Within r2SCAN+rVV10, the monoclinic Pt5Se4(001)/tetragonal Ca4As2O(001) interface is found to have a shortest distance across of 2.63 Å and an interface dipole of 2.04 eV.
Within r2SCAN+rVV10 with HSE06 band edges, R-3m SrSn2As2(0001) on Fm-3m MgO(100) (remark: this method failed a lab check: a barrier's change between two metals on one substrate) is found to have an electron barrier of 3.92 eV and a hole barrier of 2.78 eV.
Within r2SCAN+rVV10, the cubic TaIr3(100)/cubic LaSe(100) interface is found to have a work of separation of 2.82 J/m², a shortest distance across of 2.56 Å and a contact potential of 2.67 eV.
the cubic PrB6(111)/rhombohedral Bi2Te2Se(0001) interface was studied in r2SCAN+rVV10, where its shortest distance across equals 2.89 Å and its interface dipole equals -0.113 eV.
Within r2SCAN+rVV10, the cubic AuZn(110)/rhombohedral Bi2Te3(0001) interface, coincidence cell 2 (remark: this method failed a lab check: work of separation) is found to have a work of separation of 0.473 J/m².
Within r2SCAN+rVV10 with HSE06 band edges, rhombohedral TlBiS2(10-14) on cubic Ge(110), coincidence cell 2 is found to have a valence offset (film less substrate) of -0.0439 eV and a conduction offset (film less substrate) of -0.318 eV.
Within r2SCAN+rVV10, the trigonal ZrSe2(0001)/hexagonal MoS2(0001) interface is found to have a work of separation of 0.300 J/m², a shortest distance across of 3.41 Å and an interface dipole of 0.0697 eV.
P212121 GeF2(101) on R-3c Al2O3(01-12) was studied in r2SCAN+rVV10, where its work of separation equals 1.45 J/m², its shortest distance across equals 1.76 Å and its interface dipole equals -0.600 eV.
Fd-3m LiZn(110) on Ia-3 Y2O3(110) was studied in r2SCAN+rVV10, where its shortest distance across equals 1.81 Å and its interface dipole equals 1.97 eV.
Within r2SCAN+rVV10 with HSE06 band edges, rhombohedral La4Ti3O12(10-14) on TiO2(112) (I4_1/amd), coincidence cell 2 is found to have a valence offset (film less substrate) of 0.254 eV and a conduction offset (film less substrate) of 1.16 eV.
Pm-3m MgPd(110) on R-3c NdAlO3(10-14) was studied in r2SCAN+rVV10, where its shortest distance across equals 1.96 Å and its interface dipole equals 0.530 eV.
zircon-type GdVO4(110) on orthorhombic Ca2SnO4(101) was studied in r2SCAN+rVV10 with HSE06 band edges (remark: 4f levels left out), where its valence offset (film less substrate) equals -1.96 eV and its conduction offset (film less substrate) equals -1.97 eV.